## alpha-aluminum(III) oxide (space group R-3c), Zr-La pair (Zr_Al–La_Al), ground-state configuration in each charge state
HSE06 results
remark: the supercell may bias an open shell's anisotropy; its two charges lie on unlike sites or axes; not checked against measurements
(0/-1) charge transition level above the VBM at -1.5% hydrostatic volume change: 7.100 eV
(0/-1) charge transition level above the VBM at +1.5% hydrostatic volume change: 6.943 eV
CTL (0/-1) referenced to the valence band edge, -2% in-plane biaxial strain on (001): 6.844 eV
CTL (0/-1) referenced to the valence band edge, +2% in-plane biaxial strain on (001): 6.938 eV
(0/-1) charge transition level above the VBM at -1% strain under uniaxial stress along [100], most favorable defect orientation: 6.972 eV
(0/-1) charge transition level above the VBM at +1% strain under uniaxial stress along [100], most favorable defect orientation: 6.959 eV

## fluorite calcium difluoride, Na-Na pair (Na_Ca–Na_Ca), ground-state configuration in each charge state
HSE06 results
remark: the spin is unsure; the supercell may bias an open shell's anisotropy; not checked against measurements
(+1/0) charge transition level above the VBM at -1.5% hydrostatic volume change: 0.678 eV
(+1/0) charge transition level above the VBM at +1.5% hydrostatic volume change: 0.716 eV
Ev-referenced +1/0 charge-state transition energy at -2% biaxial strain in the (001) plane, most favourable orientation: 0.666 eV
Ev-referenced +1/0 charge-state transition energy at +2% biaxial strain in the (001) plane, most favourable orientation: 0.736 eV
(+1/0) charge transition level above the VBM at -1% strain under uniaxial stress along [110], most favorable defect orientation: 0.696 eV
(+1/0) charge transition level above the VBM at +1% strain under uniaxial stress along [110], most favorable defect orientation: 0.704 eV

## zinc-blende GaAs (space group F-43m), Ga on As's site next to S on As's site, in its lowest form at each charge
HSE06 results
(0/-1) charge transition level above the VBM at -1.5% hydrostatic volume change: 0.509 eV
(0/-1) charge transition level above the VBM at +1.5% hydrostatic volume change: 0.500 eV
Ev-referenced 0/-1 charge-state transition energy at -2% biaxial strain in the (001) plane, most favourable orientation: 0.495 eV
Ev-referenced 0/-1 charge-state transition energy at +2% biaxial strain in the (001) plane, most favourable orientation: 0.397 eV
(0/-1) charge transition level above the VBM at -1% strain under uniaxial stress along [110], most favorable defect orientation: 0.482 eV
(0/-1) charge transition level above the VBM at +1% strain under uniaxial stress along [110], most favorable defect orientation: 0.487 eV

## monoclinic hafnium(IV) oxide (space group P21/c), Y-Sn pair (Y_Hf–Sn_Hf), ground-state configuration in each charge state
HSE06 results
remark: the supercell may bias an open shell's anisotropy; not checked against measurements
(+1/0) charge transition level above the VBM at -1.5% hydrostatic volume change: 0.261 eV
(+1/0) charge transition level above the VBM at +1.5% hydrostatic volume change: 0.300 eV
CTL (+1/0) referenced to the valence band edge, -2% in-plane biaxial strain on (001): 0.330 eV
CTL (+1/0) referenced to the valence band edge, +2% in-plane biaxial strain on (001): 0.310 eV
(+1/0) charge transition level above the VBM at -1% strain under uniaxial stress along [100]: 0.279 eV
(+1/0) charge transition level above the VBM at +1% strain under uniaxial stress along [100]: 0.280 eV

## bixbyite diindium trioxide, F-Mo pair (F_i–Mo_In), ground-state configuration in each charge state
HSE06 results
remark: the supercell may bias an open shell's anisotropy; not checked against measurements
(+1/0) charge transition level above the VBM at -1.5% hydrostatic volume change: 2.558 eV
Ev-referenced +1/0 charge-state transition energy at -2% biaxial strain in the (001) plane, most favourable orientation: 2.548 eV
(+1/0) charge transition level above the VBM at -1% strain under uniaxial stress along [110], most favorable defect orientation: 2.555 eV
(+1/0) charge transition level above the VBM at +1% strain under uniaxial stress along [110], most favorable defect orientation: 2.573 eV

## rhombohedral LaAlO3 (space group R-3c), N on O's site next to a vacancy of La, in its lowest form at each charge
HSE06 results
remark: rough, as the host's stress is far from linear; the supercell may bias an open shell's anisotropy; its two charges lie on unlike sites or axes; not checked against measurements
(+2/+1) charge transition level above the VBM at -1.5% hydrostatic volume change: 1.335 eV
(+2/+1) charge transition level above the VBM at +1.5% hydrostatic volume change: 1.474 eV
CTL (+2/+1) referenced to the valence band edge, +2% in-plane biaxial strain on (001): 1.536 eV
(+2/+1) charge transition level above the VBM at -1% strain under uniaxial stress along [100], most favorable defect orientation: 1.309 eV

## elemental silicon-I, Se-In pair (Se_Si–In_Si), ground-state configuration in each charge state
HSE06 results
(+1/0) charge transition level above the VBM at -1.5% hydrostatic volume change: 0.920 eV
(+1/0) charge transition level above the VBM at +1.5% hydrostatic volume change: 0.934 eV
Ev-referenced +1/0 charge-state transition energy at -2% biaxial strain in the (001) plane, most favourable orientation: 0.788 eV
Ev-referenced +1/0 charge-state transition energy at +2% biaxial strain in the (001) plane, most favourable orientation: 0.734 eV
(+1/0) charge transition level above the VBM at -1% strain under uniaxial stress along [110], most favorable defect orientation: 0.834 eV
(+1/0) charge transition level above the VBM at +1% strain under uniaxial stress along [110], most favorable defect orientation: 0.866 eV